DFT results

* chalcopyrite CdSiAs2 (space group I-42d), -2.25% biaxial strain in the (100) plane: DFT-PBEsol hole effective mass (harmonic mean over directions) 0.115 mₑ, strain energy E_s 7.539 meV atom⁻¹, average of the two in-plane principal stresses (tension taken as positive) -2.228 GPa
* orthorhombic IrCr2PO8 (space group Cmmm, no. 65): MVS (remark: doubtful) average DOS within approximately ±0.4 eV of the Fermi level 0.231 states/eV per atom, spin polarization near the Fermi level 93.03 %, maximum local spin moment 2.630 Bohr magnetons